Computed values

With r²SCAN, we obtain for orthorhombic ordered PtSn0.5Si0.5 (space group P2_12_12_1) a formation enthalpy of -0.61 eV atom⁻¹.

With PBE, we obtain for orthorhombic GaCeSb2 (space group C222_1) a total magnetic moment per atom of 0.18 Bohr magnetons per atom.

With r²SCAN, we obtain for monoclinic Al2BaAs2O7 (space group Cm) a cell volume per atom of 17.9 A^3/atom.

With r²SCAN, we obtain for defect chalcopyrite Al2ZnSe4 an electronic part of the relative permittivity at the r²SCAN level of 5.64.

Calculations on tetragonal MnCd3Se4 (space group I-42m) with r²SCAN yield a formation enthalpy of -0.80 eV atom⁻¹.

With r²SCAN, we obtain for orthorhombic Hf2SrRaO6 (space group Pmma) (remark: without LO-TO splitting) a highest-frequency Γ mode without LO–TO splitting of 822 cm^-1.

Calculations on orthorhombic IrF5 (space group Cmcm) with PBE yield a crystallographic density D_x of 3.85 g/cm3, an energy relative to competing phases of 57 meV/atom and an E_coh of 3.59 eV atom⁻¹.

With r2SCAN+rVV10, we obtain for tetragonal HgTl2SiSe4 (space group I-42m) a cell volume per atom of 26.8 A^3/atom.